[r2SCAN+rVV10] In2Se4SnY (space group P2/m): L* (CIELAB colour) = 69, CIELAB a* = -3, CIE 1976 b* coordinate = -1, CIELAB chroma C* = 3
[r2SCAN] Mg2Pd3Sc3 (space group Immm): Im ε_inter at ħω = 0.5 eV = 84, Im ε_inter at ħω = 0.75 eV = 51, Im ε_inter at ħω = 1 eV = 28, Im ε_inter at ħω = 1.25 eV = 17, Im ε_inter at ħω = 1.5 eV = 11, Im ε_inter at ħω = 2 eV = 7.2
[r2SCAN] LaPd4Al8 (space group I4/mmm): DOS(E_F) = 0.30 per eV per atom
[r2SCAN] X1-Lu2O5Si: Pugh's ratio B/G = 2.17, longitudinal sound velocity = 5.05 km/s, transverse acoustic velocity = 2.70 km/s, mean acoustic wave velocity = 3.01 km/s, Debye temperature T_D = 390 K, theoretical minimum κ_L = 1.1 W/m·K
[r2SCAN+U] Cl3FeK (space group Pnma): DOS effective mass m_d* of the conduction band = 22 m_0, effective density of states for electrons at room temperature = 2.6e+21 per cm³, ΔE to next CB (same spin) = 0.00 eV, hole effective mass = 11 m_0, m*_DOS,h = 12 m_0, effective density of states in the valence band at room temperature = 1.1e+21 per cm³
[r2SCAN] BLiO2 (space group I-42d): B_0 = 172 GPa
[r2SCAN+rVV10] Y4BiSbSe2 (space group P2/m): Y-4d N(E_F) per eV per Y atom = 0.62, Bi-6s N(E_F) per eV per Bi atom = 0.003, Bi-6p N(E_F) per eV per Bi atom = 0.13, Sb-5s N(E_F) per eV per Sb atom = 0.005, Sb-5p N(E_F) per eV per Sb atom = 0.11, Se-4p N(E_F) per eV per Se atom = 0.059
[r2SCAN] Au4Pd5V (space group P4/mmm) (remark: metallic, and in good metals electrons carry most of the heat): Pugh's ratio B/G = 3.58, longitudinal sound velocity = 4.01 km/s, transverse acoustic velocity = 1.81 km/s, mean acoustic wave velocity = 2.04 km/s, Debye temperature T_D = 242 K, theoretical minimum κ_L = 0.67 W/m·K
[r2SCAN+rVV10] AsF3 (space group Pna21): VB1–VB2 splitting = 0.32 eV
[r2SCAN+U] FeLiO4P (space group Cmcm): DOS effective mass m_d* of the conduction band = 35 m_0, effective density of states for electrons at room temperature = 5.3e+21 per cm³, ΔE to next CB (same spin) = 0.00 eV, hole effective mass = 9.9 m_0, m*_DOS,h = 15 m_0, effective density of states in the valence band at room temperature = 1.5e+21 per cm³
[HSE06] xanthiosite (As2Ni3O8): calculated energy band gap = 4.33 eV
[r2SCAN] Pd6Cu5S (space group Immm): cell volume per atom = 13.4 Å³ per atom
[r2SCAN] AuNSr4 (space group I41/a): ε_1 at 633 nm = -1.7, imaginary part of the dielectric function at 633 nm = 6.1
[r2SCAN+rVV10 shifted to the HSE06 gap] Rb2SiSe3 (space group C2/m): n_b(589 nm) = 2.01, a-axis refractive index at 589 nm = 2.13, refractive index at 589 nm normal to the ab plane = 2.15
[r2SCAN] AgHf4Zn (space group P4/mmm): electric field gradient V_zz at Ag = -6.85 ×10²¹ V/m², asymmetry parameter of the electric field gradient at Ag = 0.00, electric field gradient V_zz at Zn = -1.35 ×10²¹ V/m², asymmetry parameter of the electric field gradient at Zn = 0.00, Zn quadrupolar coupling constant C_Q (absolute value) = 3.98 MHz, highest ν_NQR(Zn) = 1.19 MHz
[r2SCAN] B2La2Rh5Sn (space group P4/mbm): average net Bader charge per La atom = 1.44 e, average net Bader charge per Rh atom = -0.54 e, average net Bader charge per Sn atom = 0.20 e, average net Bader charge per B atom = -0.20 e
[r2SCAN] AgGeIrO6 (space group C2/c): maximum spin moment within an atomic sphere = 0.83 Bohr magnetons
[r2SCAN] IrLiMg2 (space group Fm-3m), 193Ir Mössbauer spectrum: Ir Mössbauer isomer shift with respect to iridium metal = 1.03 mm/s, quadrupole splitting (QS) at the Ir site = 0.00 mm/s
[r2SCAN] Sb2ScTi3 (space group I4mm): fractional change in magnetic moment per fractional change in volume = 4.07, K = 91.9 GPa
[GW (G0W0 from r2SCAN)] CdHgTe2 (space group P-4m2): calculated energy band gap = 0.73 eV
[r2SCAN+rVV10] C17H16BrNO (space group P21): H–N nearest-neighbor distance = 1.01 Å, C–H nearest-neighbor distance = 1.08 Å, C–O nearest-neighbor distance = 1.22 Å, closest C–C contact distance = 1.38 Å, C–N nearest-neighbor distance = 1.38 Å, C–Br nearest-neighbor distance = 1.91 Å
[HSE06 with spin–orbit coupling] S4SnTi (space group C2/m): electron effective mass = 0.50 m_0
[r2SCAN] AuIr2Zn8 (space group Cmmm): calculated energy band gap = 0.00 eV
[r2SCAN] Cu3In2Pd3 (space group Pmmm): electric field gradient V_zz at In = 3.15 ×10²¹ V/m², asymmetry parameter of the electric field gradient at In = 0.81, In quadrupolar coupling constant C_Q (absolute value) = 58.9 MHz, highest ν_NQR(In) = 9.27 MHz
[r2SCAN] Al2CeGe2 (space group P-3m1): ω_p = 3.84 eV, root-mean-square Fermi velocity = 5.37 ×10⁵ m/s, product of resistivity and mean free path = 18.8 ×10⁻¹⁶ Ω m², minimum plasma frequency = 1.76 eV, highest plasma frequency ω_p in any direction = 4.53 eV, figure of merit ρλ along the optimal transport axis = 13.8 ×10⁻¹⁶ Ω m²
[r2SCAN] AsCHf2 (space group R3m): centre of gravity of the occupied As 4p states with respect to the Fermi energy = -2.89 eV
[r2SCAN] Tl3Sc3HfS8 (space group R-3m): barycentre of the filled part of the S 3p band referenced to the valence band edge E_v = -2.71 eV
[r2SCAN+U] CaMoO3 (space group P21/c): electric field gradient V_zz at Ca = -1.95 ×10²¹ V/m², asymmetry parameter of the electric field gradient at Ca = 0.48, Ca quadrupolar coupling constant C_Q (absolute value) = 1.93 MHz, highest ν_NQR(Ca) = 0.403 MHz
[HSE06] CsCu2Sc3Te6 (space group C2/m): calculated E_g^dir = 1.04 eV, calculated band gap with SOC = 0.47 eV, calculated SOC-corrected minimum direct gap = 0.92 eV
[HSE06] Fe4O9Ta2 (space group Cc): calculated E_g^dir = 3.05 eV, calculated band gap with SOC = 3.02 eV
[r2SCAN] Na2CuIrF7 (space group Imma), 193Ir Mössbauer spectrum: Ir Mössbauer isomer shift with respect to iridium metal = -2.79 mm/s
[HSE06] NaO3Ru (space group R-3): calculated E_g^dir = 2.34 eV